Calculated properties

r²SCAN+SOC predicts that PtSiTa (#11) has a cell volume per atom of 15.4 A^3/atom.

DD-r²SCANH gives wurtzite boron phosphide a calculated largest spacing between adjacent energy levels near the Fermi level of 1.839 eV and a calculated energy gap between occupied and unoccupied states of 1.839 eV. In the lab, BP (F-43m) shows a band gap of 2.1 eV (indirect).

HSE12 predicts that AsCdSbSi (#24) has a harmonic mean of the directional hole effective masses of 0.161 m_e.

PET-OMat-S (machine-learned potential) predicts that BaIrGa2 (R-3m) has an incompressibility of 62 GPa.

r²SCAN gives the (001) face of Cu2LaNi (#2) (film thickness 6.0 Å) a N(E) within ~0.2 eV of E_F of 0.791 states/eV per atom.

PET-OMAD-S (machine-learned potential) predicts that a neutral vacancy on the Sc sublattice (11-fold site) in CuSc6Te2 (#189) (27 atoms per supercell, pure elements as reference) has a formation energy of 1.68 eV.

HSE06 gives Cu substituting for Si (site 1 of 2) in SiO2 (Ibam) (1 in 12) a lattice constant a of 5.160 Å, a b of 11.08 Å, a cell length c of 8.979 Å, an avg. dopant–NN distance (4 neighbors) of 1.795 Å and a relative change in volume per atom of 4.820 %.

HSE06 gives the (101) surface of MgTaN2 (I41/amd) (3.8 Å film) (remark: doubtful: it includes the strain energy of another functional's geometry) a surface formation energy of 2.44 J m-2.

PBEsol gives Al4MoNb3 (#107) an incompressibility of 145 GPa.

PBEsol predicts that the (10-10) face of Fe6Ge2Si (#189) (film thickness 22.3 Å) has a net magnetic moment μ of 1.37 Bohr magnetons per atom.

r²SCAN predicts that neutral Pt on the Al site in AlO4Pt (#109) (24 atoms per supercell, pure elements as reference) (remark: doubtful) has a formation energy of 6.32 eV.

MACE-MPA-0 (machine-learned potential) gives GaPt9V2 (#123) a ΔH_f of -0.46 eV/atom.